Simulation summary

* Cd<sub>3</sub>SeTe<sub>2</sub> (P3m1), P3m1 atomic arrangement with 17% mixed pairs: PET-OMAD-S+D3(BJ) (machine-learned potential) ΔE relative to the P3m1 ordered structure (33% unlike pairs) -1.345 meV per atom
* SnGeSi<sub>2</sub>O<sub>8</sub> (Immm): HSE06@PBE calculated minimum direct band gap 4.044 eV